{"formula": "TeSe₂", "sg": "No. 166", "case": "uniaxial strain ε = +1% along [11̄00]", "xc": "rev-vdW-DF2", "remark": "without LO-TO splitting", "highest Γ-point phonon frequency [1/cm]": 208}
{"formula": "ThSi2-type yttrium disilicide", "sg": "No. 141", "case": "ε_biax = +1.5% in the (001) plane, all other strains zero", "xc": "HISS", "remark": "without LO-TO splitting", "highest Γ-point phonon frequency [1/cm]": 428}
{"formula": "SrPdZnAl₂", "sg": "No. 107", "xc": "HSEsol", "remark": "without LO-TO splitting", "highest Γ-point phonon frequency [1/cm]": 277}
{"formula": "wurtzite cadmium(II) selenide", "sg": "No. 186", "xc": "PET-MAD-S 1.6 (machine-learned potential)", "remark": "without LO-TO splitting", "highest Γ-point phonon frequency [1/cm]": 184}
{"formula": "KZrPO₅", "sg": "No. 15", "xc": "DFT (PBEsol)", "remark": "without LO-TO splitting", "highest Γ-point phonon frequency [1/cm]": 1042}
{"formula": "monoclinic Cu2GeS3", "sg": "Cc", "case": "+1.5% biaxial strain in the (001) plane", "xc": "r2SCAN meta-GGA", "remark": "without LO-TO splitting", "highest Γ-point phonon frequency [1/cm]": 384}
{"formula": "4H-metallic silver", "sg": "No. 194", "case": "+2% biaxial strain parallel to (0001)", "xc": "EAM (force field)", "remark": "without LO-TO splitting", "highest Γ-point phonon frequency [1/cm]": 172}
{"formula": "Rb₂AgRhH₆", "sg": "No. 164", "case": "-3% biaxial strain parallel to (0001)", "xc": "r2SCAN+D3(BJ)-ATM", "remark": "without LO-TO splitting", "highest Γ-point phonon frequency [1/cm]": 1847}
{"formula": "LiMgPdSn-type VFeCoSi", "case": "at the lattice parameters of VFeCoGa", "xc": "DFT (PBEsol)", "remark": "without LO-TO splitting", "highest Γ-point phonon frequency [1/cm]": 317}
{"formula": "Ga₃P₂As", "sg": "No. 119", "case": "ε_biax = -3% in the (001) plane, all other strains zero", "xc": "DFT (PBEsol)", "remark": "without LO-TO splitting", "highest Γ-point phonon frequency [1/cm]": 391}
{"formula": "1T-germanium ditelluride", "sg": "No. 164", "xc": "r2SCAN+rVV10", "remark": "without LO-TO splitting", "highest Γ-point phonon frequency [1/cm]": 165}
{"formula": "Cd3Hg2S4Se", "sg": "R3m", "xc": "DFT (PBEsol)", "remark": "without LO-TO splitting", "highest Γ-point phonon frequency [1/cm]": 287}